Calculated properties

- single H-MoTe2 sheet lying on a polar single sheet of CuGaP2Se6, √3×√3 on 1×1 cells, rotated by 30°, the polar layer strained to fit, the polar layer's dipole away from H-MoTe2, which lies on its side without the Cu: rev-vdW-DF2 (remark: not checked against measurements; the polarity is only the starting one, as the polar layer doesn't keep both) valence band offset (H-MoTe2's edge minus the polar layer's) -0.058 eV, valence band edge of H-MoTe2 relative to the vacuum below the polar layer -5.059 eV, conduction band offset (H-MoTe2's edge minus the polar layer's) 0.463 eV, conduction band edge of H-MoTe2 relative to the vacuum below the polar layer -3.900 eV
- single-layer H-WTe2 atop a polar single layer of α-In2Se3-structured Ga2S3, 1×1 on 1×1 cells, the polar layer strained to fit, the polar layer's dipole towards H-WTe2, which lies on its fourfold side: optB86b-vdW (remark: not checked against measurements) valence band offset (H-WTe2's edge minus the polar layer's) 0.400 eV, valence band edge of H-WTe2 relative to the vacuum below the polar layer -6.361 eV, conduction band offset (H-WTe2's edge minus the polar layer's) -0.091 eV, conduction band edge of H-WTe2 relative to the vacuum below the polar layer -5.207 eV
- ML SnSe2/ML Al2Se3 vdW heterostructure (Al2Se3 in the polar α-In2Se3 phase), 1×1 SnSe2 on the tetrahedral side of a 1×1 polar layer strained to match, P toward SnSe2: optB86b-vdW (remark: not checked against measurements; rough, as the gap is nearly or fully closed) VBO (SnSe2 − polar layer) -0.739 eV, valence-band maximum (VBM) energy of SnSe2 aligned to the vacuum beneath the polar layer -7.468 eV, E_CBM(SnSe2) − E_CBM(polar layer) -1.782 eV, SnSe2 conduction band edge position versus the vacuum level outside the polar layer's bottom surface -6.726 eV
- ML SnS2/ML Al2Se3 vdW heterostructure (Al2Se3 in the polar α-In2Se3 phase), (1×1) on (1×1), polar sheet strained to be commensurate, its out-of-plane polarisation away from the SnS2 stacked on its six-fold coordinated side: rev-vdW-DF2 with spin-orbit coupling (remark: not checked against measurements) VBO (SnS2 − polar layer) -0.510 eV, valence-band maximum (VBM) energy of SnS2 aligned to the vacuum beneath the polar layer -5.046 eV, E_CBM(SnS2) − E_CBM(polar layer) -0.457 eV, SnS2 conduction band edge position versus the vacuum level outside the polar layer's bottom surface -3.550 eV